DFT results

At the DFT-r2SCAN level, aluminum at the mercury position (site 2 of 2) in Hg₂Cd₃MgTe₆ (space group C2, No. 5) (substitution level 1/6) shows an a of 6.522 Å, a b of 19.68 Å, a unit-cell edge length c of 6.556 Å, an average nearest-neighbor distance at the 4-coordinate dopant site of 2.670 Å and a volume change per atom of -0.039 %.
According to DFT-PBEsol, Sc substituting for Ti (15-fold site) in Ti5Sn3 (space group P63/mcm) (1 in 20) has an a of 7.985 Å, a unit-cell edge length c of 5.397 Å, an average nearest-neighbor distance at the 15-coordinate dopant site of 3.222 Å and a volume change per atom of 0.896 %.